{"formula": "Cd2CsRb3Sn2Te8", "sg": "No. 16", "xc": "LDA", "remark": "doubtful: it includes the strain energy of another functional's geometry", "alloy formation enthalpy from the I-42m parent compounds Rb2CdSnTe4 and Cs2CdSnTe4 [meV/atom]": 2.228}
{"formula": "Hf5Ru4Zn", "sg": "No. 123", "case": "(101) surface plane, 12.6 Å film", "xc": "HSEsol", "computed E_gap [eV]": 0.00}
{"formula": "Ba3O", "sg": "No. 67", "case": "(110) surface plane, 9.0 Å film", "xc": "HSE06", "computed E_gap [eV]": 0.00}
{"formula": "AuSn3Sr3", "sg": "No. 2", "case": "neutral strontium vacancy (V_Sr) (7-fold site), 28-atom cell", "xc": "r²SCAN", "density of electronic states g(E) within roughly 0.4 eV on either side of the Fermi level [states/eV per atom]": 0.375}
{"formula": "FeNi", "sg": "No. 129", "case": "(100) surface plane, 4.9 Å film", "xc": "CHGNet 0.3.0 (machine-learned potential)", "γ_surf [J m-2]": 1.85}
{"formula": "Al3Ca2Si4", "sg": "No. 4", "case": "neutral interstitial silicon (Si_i), 36-atom cell", "xc": "PBEsol", "density of electronic states g(E) within roughly 0.4 eV on either side of the Fermi level [states/eV per atom]": 0.388}
{"formula": "Al2OZr3", "sg": "No. 213", "xc": "r²SCAN", "V/N [Å³/atom]": 16.7}
{"formula": "Mg15Si", "sg": "No. 187", "xc": "r²SCAN", "density of electronic states g(E) within roughly 0.4 eV on either side of the Fermi level [states/eV per atom]": 0.367}
{"formula": "SeTeY2", "sg": "No. 160", "case": "substitutional chlorine on the selenium site (Cl_Se), 1 in 7", "xc": "r²SCAN", "ΔE_sub [eV]": 1.61}
{"formula": "AgGaS4Zn2", "sg": "No. 121", "xc": "HISS", "computed minimum direct band gap [eV]": 3.188}
{"formula": "Cu2Ni3Ti", "sg": "No. 44", "xc": "optB88-vdW", "heat of formation [eV per atom]": -0.15}
{"formula": "Sc3Pd2Ni", "sg": "P-3m1", "case": "(10-10) surface, 3.9 Å film", "xc": "r²SCAN+rVV10", "γ_surf [J m-2]": 1.67}
{"formula": "Ag2SbSnTe4", "sg": "No. 10", "case": "neutral tin vacancy (V_Sn), 32-atom cell", "xc": "HSE03", "density of electronic states g(E) within roughly 0.4 eV on either side of the Fermi level [states/eV per atom]": 0.352}
{"formula": "Cu3V2O8 (copper(II) orthovanadate)", "sg": "No. 2", "case": "substitutional germanium on the vanadium site (Ge_V), 1 in 4", "xc": "HSE06", "remark": "doubtful: two programs disagree under PBEsol", "total spin moment per cell [μB]": 5}
{"formula": "Ge7Si4C3", "sg": "Cm", "xc": "LDA", "density of electronic states g(E) within roughly 0.4 eV on either side of the Fermi level [states/eV per atom]": 0.090}
{"formula": "L12 TiPt3", "sg": "Pm-3m", "case": "Cu substituting for Ti, 1 in 8", "xc": "PBEsol", "remark": "doubtful", "density of electronic states g(E) within roughly 0.4 eV on either side of the Fermi level [states/eV per atom]": 0.468}
{"formula": "CdN2Si", "sg": "No. 122", "case": "substitutional antimony on the silicon site (Sb_Si), 1 in 8", "xc": "HSE06", "computed width of the largest electronic gap close to E_F [eV]": 2.291, "computed E_gap (HOMO-LUMO) [eV]": 0.000}
{"formula": "Ga2LaNi2Sc", "sg": "No. 164", "case": "(10-10) surface plane, 7.4 Å film", "xc": "HSE06", "remark": "doubtful: it includes the strain energy of another functional's geometry", "γ_surf [J m-2]": 1.14}
{"formula": "Mn3Pd7", "sg": "No. 12", "case": "(100) surface plane, 6.8 Å film", "xc": "r²SCAN", "remark": "not the ground state", "magnetization M [Bohr magnetons per atom]": 1.50}
{"formula": "Rh (elemental rhodium)", "sg": "No. 225", "xc": "HSE06", "density of electronic states g(E) within roughly 0.4 eV on either side of the Fermi level [states/eV per atom]": 0.977}
{"formula": "MoSiTa", "sg": "No. 46", "case": "(010) surface plane, 12.0 Å film", "xc": "PET-OMat-S (machine-learned potential)", "γ_surf [J m-2]": 2.82}
{"formula": "S2Sb3Se", "sg": "No. 1", "xc": "rev-vdW-DF2", "crystal density [g/cm3]": 5.162, "average distance from each atom to its closest neighbor [angstrom]": 2.592, "a-axis lattice constant [angstrom]": 5.617, "lattice parameter b [angstrom]": 7.501, "c-axis length [angstrom]": 8.716, "mean Se–neighbor distance (2 nearest neighbors) [angstrom]": 2.713}
{"formula": "CaYSeS", "sg": "R3m", "case": "(11-20) surface, 4.0 Å film", "xc": "LDA", "density of electronic states g(E) within roughly 0.2 eV on either side of the Fermi level [states/eV per atom]": 0.789}
{"formula": "Ni3Cu", "sg": "R-3m", "case": "(11-20) surface, 6.2 Å film", "xc": "HSE06", "magnetization M [Bohr magnetons per atom]": 0.65}